Within LDA, Al2Ag2Mg [C2/m] (+2.4% biaxial strain parallel to (001)) is found to have a density of states within about 0.2 eV of the Fermi level of 0.239 states/eV per atom and a mean in-plane stress, positive in tension of 2.637 GPa.

Within optB88-vdW, HfSb2 (hafnium diantimonide) [P4/nmm] is found to have a density of states within about 0.2 eV of the Fermi level of 0.389 states/eV per atom.

Within rVV10, WTiSSe3 [P3m1] is found to have a density of states within about 0.2 eV of the Fermi level of 0.392 states/eV per atom, a shear modulus (Hill average) of 24.40 GPa, a Young's modulus (Hill average) of 62.48 GPa, an elastic constant C11 of 149.2 GPa, an elastic constant C12 of 44.07 GPa and an elastic constant C13 of 13.61 GPa.

Within HSEsol, SrMgCu2 [R3m] (on the lattice of SrMgZn2) is found to have a density of states within about 0.2 eV of the Fermi level of 0.414 states/eV per atom and a mean Fermi velocity of 7.538 10⁵ m/s.

FeCeGe3 [I4mm] (uniaxial strain ∥ [001]: -2%) was studied in PBEsol (remark: doubtful: the average over energy may be far from the value at the Fermi level itself, and can even change the other way), where its density of states within about 0.2 eV of the Fermi level equals 1.084 states/eV per atom.

InGa2PBi2 [I-4m2] was studied in r²SCAN+D3(BJ), where its density of states within about 0.2 eV of the Fermi level equals 0.074 states/eV per atom.

Within MS2, Ru2HfSb [P4/mmm] is found to have a density of states within about 0.2 eV of the Fermi level of 0.364 states/eV per atom and a mean Fermi velocity of 4.459 10⁵ m/s.

Within optB88-vdW, AgPd4Sr [F-43m] is found to have a density of states within about 0.2 eV of the Fermi level of 0.652 states/eV per atom.